First-principles data

Al$_8$Mo$_3$ in C2/m, 0.2 at.% excess Al, cell with β = 101° by r2SCAN + transition-state theory with r2SCAN vibrations (remark: this method missed its lab check on diffusion in compounds; a lower path may exist; uses lower magnetic states in which it wasn't relaxed) -> diffusion activation energy Q in the a direction at 300 °C for net transport of entire formula units (not tracer diffusion) 4.85 eV, log10 of the mass-transport (not tracer) diffusion coefficient of whole formula units in cm²/s at 100 °C along the a axis -67.0, log10 of the mass-transport (not tracer) diffusion coefficient of whole formula units in cm²/s at 300 °C along the a axis -44.1, log10 of the mass-transport (not tracer) diffusion coefficient of whole formula units in cm²/s at 400 °C along the a axis -37.8, frequency factor D$_0$ for net diffusion of complete formula units along [100], not tracer diffusion 0.04 cm²/s, activation volume for net-transport (non-tracer) diffusion of whole formula units along the a axis 0.97 atomic volumes
Re2Al in I4/mmm, stoichiometric crystal by r2SCAN + transition-state theory with r2SCAN vibrations (remark: this method missed its lab check on diffusion in compounds; a lower path may exist) -> diffusion activation energy Q in the c direction at 300 °C for net transport of entire formula units (not tracer diffusion) 7.50 eV, lg(D$_{∥c}$/(cm²/s)) for net, non-tracer transport of complete formula units, T = 100 °C -98.6, lg(D$_{∥c}$/(cm²/s)) for net, non-tracer transport of complete formula units, T = 300 °C -63.3, lg(D$_{∥c}$/(cm²/s)) for net, non-tracer transport of complete formula units, T = 400 °C -53.5, frequency factor D$_0$ for net mass transport of complete formula units along [001], not tracer diffusion 500 cm²/s, pressure-derived activation volume V$_a$ of the formula-unit mass-transport diffusivity (non-tracer), along [001] 0.89 atomic volumes
titanium monosilicide in Pnma, 0.2 at.% excess Si by PBEsol + transition-state theory with r2SCAN vibrations (remark: the same calculation in r2SCAN missed its lab check on diffusion in compounds; leaves out a mechanism that could be faster; a lower path may exist) -> Arrhenius activation energy of the b-axis mass-transport diffusion coefficient of complete formula units (not a tracer coefficient) at 300 °C 3.80 eV, log10 D$_b$ of whole formula units (D$_b$ in cm²/s, net transport along b, not tracer) at 100 °C -54.2, log10 D$_b$ of whole formula units (D$_b$ in cm²/s, net transport along b, not tracer) at 300 °C -36.4, log10 D$_b$ of whole formula units (D$_b$ in cm²/s, net transport along b, not tracer) at 400 °C -31.4
Al3Ta in I4/mmm, 0.2 at.% excess Ta, D022 structure by RPBE + transition-state theory with r2SCAN vibrations (remark: the same calculation in r2SCAN missed its lab check on diffusion in compounds; a lower path may exist) -> E$_a$(D$_f$.u., ⊥ c, 300 °C) for net transport of whole formula units, non-tracer 2.15 eV, log10[D$_f$.u. (cm² s⁻¹)] for net mass transport, not tracer diffusion, at 100 °C, ⊥ c -33.0, log10[D$_f$.u. (cm² s⁻¹)] for net mass transport, not tracer diffusion, at 300 °C, ⊥ c -22.9, log10[D$_f$.u. (cm² s⁻¹)] for net mass transport, not tracer diffusion, at 400 °C, ⊥ c -20.1
pentatitanium trisilicide in P6$_3$/mcm, 0.2 at.% excess Ti by r2SCAN + transition-state theory with r2SCAN vibrations (remark: this method missed its lab check on diffusion in compounds; a lower path may exist; uses lower magnetic states in which it wasn't relaxed) -> E$_a$(D$_f$.u., ⊥ c, 300 °C) for net transport of whole formula units, non-tracer 4.85 eV, log10[D$_f$.u. (cm² s⁻¹)] for net mass transport, not tracer diffusion, at 100 °C, ⊥ c -65.1, log10[D$_f$.u. (cm² s⁻¹)] for net mass transport, not tracer diffusion, at 300 °C, ⊥ c -42.2, log10[D$_f$.u. (cm² s⁻¹)] for net mass transport, not tracer diffusion, at 400 °C, ⊥ c -35.9, D$_0$ for net transport of whole formula units (not tracer), ⟂ c 3 cm²/s, activation volume of the effective mass-transport diffusion coefficient of complete formula units, non-tracer, ⊥ c 0.23 atomic volumes
Ta2Si in I4/mcm, stoichiometric crystal by PBEsol + transition-state theory with r2SCAN vibrations (remark: the same calculation in r2SCAN missed its lab check on diffusion in compounds; a lower path may exist) -> diffusion activation energy Q in the c direction at 300 °C for net transport of entire formula units (not tracer diffusion) 5.83 eV, lg(D$_{∥c}$/(cm²/s)) for net, non-tracer transport of complete formula units, T = 100 °C -79.1, lg(D$_{∥c}$/(cm²/s)) for net, non-tracer transport of complete formula units, T = 300 °C -51.7, lg(D$_{∥c}$/(cm²/s)) for net, non-tracer transport of complete formula units, T = 400 °C -44.1
niobium trialuminide in I4/mmm, 0.2 at.% excess Nb, D022 structure by r2SCAN + transition-state theory with r2SCAN vibrations (remark: this method missed its lab check on diffusion in compounds; leaves out a mechanism that could be faster; uses lower magnetic states in which it wasn't relaxed; a lower path may exist) -> diffusion activation energy Q in the c direction at 300 °C for net transport of entire formula units (not tracer diffusion) 2.93 eV, lg(D$_{∥c}$/(cm²/s)) for net, non-tracer transport of complete formula units, T = 100 °C -42.7, lg(D$_{∥c}$/(cm²/s)) for net, non-tracer transport of complete formula units, T = 300 °C -28.9, lg(D$_{∥c}$/(cm²/s)) for net, non-tracer transport of complete formula units, T = 400 °C -25.1, frequency factor D$_0$ for net mass transport of complete formula units along [001], not tracer diffusion 0.0007 cm²/s, pressure-derived activation volume V$_a$ of the formula-unit mass-transport diffusivity (non-tracer), along [001] 0.87 atomic volumes
pentatungsten trisilicide in I4/mcm, 0.2 at.% excess W by r2SCAN + transition-state theory with r2SCAN vibrations (remark: this method missed its lab check on diffusion in compounds; leaves out a mechanism that could be faster; a lower path may exist) -> E$_a$(D$_f$.u., ⊥ c, 300 °C) for net transport of whole formula units, non-tracer 5.78 eV, log10[D$_f$.u. (cm² s⁻¹)] for net mass transport, not tracer diffusion, at 100 °C, ⊥ c -80.4, log10[D$_f$.u. (cm² s⁻¹)] for net mass transport, not tracer diffusion, at 300 °C, ⊥ c -53.1, log10[D$_f$.u. (cm² s⁻¹)] for net mass transport, not tracer diffusion, at 400 °C, ⊥ c -45.5, D$_0$ for net transport of whole formula units (not tracer), ⟂ c 0.006 cm²/s, activation volume of the effective mass-transport diffusion coefficient of complete formula units, non-tracer, ⊥ c 1.23 atomic volumes
dipalladium silicide in P$\bar{6}$2m, 0.2 at.% excess Si by r2SCAN + transition-state theory with r2SCAN vibrations (remark: this method missed its lab check on diffusion in compounds; a lower path may exist; the crystal distorts easily, so it may depend on the cell) -> E$_a$(D$_f$.u., ⊥ c, 300 °C) for net transport of whole formula units, non-tracer 2.26 eV, activation volume of the effective mass-transport diffusion coefficient of complete formula units, non-tracer, ⊥ c 1.09 atomic volumes
HfSi2 in Cmcm, 0.2 at.% excess Si by PBEsol + transition-state theory with r2SCAN vibrations (remark: the same calculation in r2SCAN missed its lab check on diffusion in compounds; a lower path may exist) -> diffusion activation energy Q in the c direction at 300 °C for net transport of entire formula units (not tracer diffusion) 3.67 eV, lg(D$_{∥c}$/(cm²/s)) for net, non-tracer transport of complete formula units, T = 100 °C -50.9, lg(D$_{∥c}$/(cm²/s)) for net, non-tracer transport of complete formula units, T = 300 °C -33.6, lg(D$_{∥c}$/(cm²/s)) for net, non-tracer transport of complete formula units, T = 400 °C -28.8
titanium disilicide in Cmcm, 0.2 at.% excess Si by RPBE + transition-state theory with r2SCAN vibrations (remark: the same calculation in r2SCAN missed its lab check on diffusion in compounds; leaves out a mechanism that could be faster; a lower path may exist) -> diffusion activation energy Q in the c direction at 300 °C for net transport of entire formula units (not tracer diffusion) 3.39 eV, lg(D$_{∥c}$/(cm²/s)) for net, non-tracer transport of complete formula units, T = 100 °C -45.8, lg(D$_{∥c}$/(cm²/s)) for net, non-tracer transport of complete formula units, T = 300 °C -29.8, lg(D$_{∥c}$/(cm²/s)) for net, non-tracer transport of complete formula units, T = 400 °C -25.4
vanadium trialuminide in I4/mmm, 0.2 at.% excess Al, D022 structure by RPBE + transition-state theory with r2SCAN vibrations (remark: the same calculation in r2SCAN missed its lab check on diffusion in compounds; a lower path may exist; uses lower magnetic states in which it wasn't relaxed) -> diffusion activation energy Q in the c direction at 300 °C for net transport of entire formula units (not tracer diffusion) 4.42 eV, lg(D$_{∥c}$/(cm²/s)) for net, non-tracer transport of complete formula units, T = 100 °C -58.7, lg(D$_{∥c}$/(cm²/s)) for net, non-tracer transport of complete formula units, T = 300 °C -37.8, lg(D$_{∥c}$/(cm²/s)) for net, non-tracer transport of complete formula units, T = 400 °C -32.1
scandium monosilicide in Cmcm, 0.2 at.% excess Si by r2SCAN + transition-state theory with r2SCAN vibrations (remark: this method missed its lab check on diffusion in compounds; a lower path may exist) -> diffusion activation energy Q in the a direction at 300 °C for net transport of entire formula units (not tracer diffusion) 2.87 eV, log10 of the mass-transport (not tracer) diffusion coefficient of whole formula units in cm²/s at 100 °C along the a axis -42.0, log10 of the mass-transport (not tracer) diffusion coefficient of whole formula units in cm²/s at 300 °C along the a axis -28.5, log10 of the mass-transport (not tracer) diffusion coefficient of whole formula units in cm²/s at 400 °C along the a axis -24.7, frequency factor D$_0$ for net diffusion of complete formula units along [100], not tracer diffusion 0.0006 cm²/s, activation volume for net-transport (non-tracer) diffusion of whole formula units along the a axis 1.24 atomic volumes
zirconium disilicide in Cmcm, stoichiometric crystal by PBEsol + transition-state theory with r2SCAN vibrations (remark: the same calculation in r2SCAN missed its lab check on diffusion in compounds; a lower path may exist) -> diffusion activation energy Q in the a direction at 300 °C for net transport of entire formula units (not tracer diffusion) 4.93 eV, log10 of the mass-transport (not tracer) diffusion coefficient of whole formula units in cm²/s at 100 °C along the a axis -65.7, log10 of the mass-transport (not tracer) diffusion coefficient of whole formula units in cm²/s at 300 °C along the a axis -42.5, log10 of the mass-transport (not tracer) diffusion coefficient of whole formula units in cm²/s at 400 °C along the a axis -36.1
Al$_3$Cu$_2$ in P$\bar{3}$m1, 0.2 at.% excess Cu by PBEsol + transition-state theory with r2SCAN vibrations (remark: the same calculation in r2SCAN missed its lab check on diffusion in compounds; a lower path may exist) -> diffusion activation energy Q in the c direction at 300 °C for net transport of entire formula units (not tracer diffusion) 1.39 eV, lg(D$_{∥c}$/(cm²/s)) for net, non-tracer transport of complete formula units, T = 100 °C -20.1, lg(D$_{∥c}$/(cm²/s)) for net, non-tracer transport of complete formula units, T = 300 °C -13.4, lg(D$_{∥c}$/(cm²/s)) for net, non-tracer transport of complete formula units, T = 400 °C -11.6
nickel monosilicide in Pnma, 0.2 at.% excess Ni by RPBE + transition-state theory with r2SCAN vibrations (remark: the same calculation in r2SCAN missed its lab check on diffusion in compounds; a lower path may exist) -> Arrhenius activation energy of the b-axis mass-transport diffusion coefficient of complete formula units (not a tracer coefficient) at 300 °C 1.27 eV, log10 D$_b$ of whole formula units (D$_b$ in cm²/s, net transport along b, not tracer) at 100 °C -22.7, log10 D$_b$ of whole formula units (D$_b$ in cm²/s, net transport along b, not tracer) at 300 °C -16.5, log10 D$_b$ of whole formula units (D$_b$ in cm²/s, net transport along b, not tracer) at 400 °C -14.8